Calculated properties

According to r²SCAN, the (10-11) surface of Zr15WO9N16 (R3) (remark: may be polar) has a surface energy of 1.8 J/m².

At the r²SCAN level, tetragonal TaHf2C3 (I4/mmm) shows a formation energy of -1.0 eV per atom.

At the r²SCAN level, the (10-10) surface of CsY2Si2Te2 (P-3m1) shows a work function of 3.3 eV.

In experiments on Y2S3 (P21/m), the formation enthalpy is -1180 kJ/mol (298 K). At the r²SCAN level, orthorhombic yttrium sulfide (Fddd) (spin polarisation off) shows a formation energy of -2.4 eV per atom.

At the HSE06 (on a learned potential's structures, which DFT didn't relax again where its forces were small, with any size correction from that potential's own relaxations, and in HSE06's lattice) level, CrVO4-type indium phosphate (Cmcm) (ion: H, by: interstitial, directions: 1) shows a migration barrier for interstitial H along the easiest path, by HSE06 of 0.25 eV.

According to r²SCAN, Ta17Se4S3 (Pm) has a volume of 18 Å³ per atom.

At the r²SCAN level, V3WRe5Al (I4/mmm) shows a formation energy of -0.3 eV per atom.

According to r2SCANh, La9Ta2PoO21 (C2/m) has a magnetic moment of 0.0 μB per atom.

According to r2SCAN+rVV10, the (0001) surface plane of rhombohedral DyTlTe2 (R-3m) (alternate slab termination) (remark: may be polar) has a surface energy of 0.7 J/m².

At the r²SCAN level, orthorhombic AlLaBaO4 (P2_12_12_1) shows a shear modulus of 56 GPa and a Young's modulus of 144 GPa.

At the r²SCAN level, the (001) surface plane of orthorhombic Zn3K2Se4 (Ibam) shows an ionization energy of 3.1 eV.

At the r2SCAN+D4 level, monoclinic Ta37Se30 (Pm) (remark: the magnetic order is undecided) shows a magnetic moment of 0.0 μB per atom.